PBEsol run on ordered Ga0.5Al0.5N (space group No. 26) finished: calculated lowest direct bandgap = 2.838 eV
r2SCAN run on C15 TaV2 (space group Fd-3m), neutral H interstitial, 24-atom cell finished: density of electronic states g(E) within roughly 0.4 eV on either side of the Fermi level = 1.232 states/eV per atom
LDA run on PdAs2 (space group No. 15) finished: bulk elastic modulus = 97 GPa
r2SCAN run on 4H-ZnS (space group P63mc), Ga substituting for Zn (site 1 of 2), 1 in 16 (remark: doubtful: the moment doesn't fit the electron count, so bands are partly filled on this k-mesh) finished: total magnetization of the cell = 0.667 Bohr magnetons, highest spin moment of any atom = 0.154 Bohr magnetons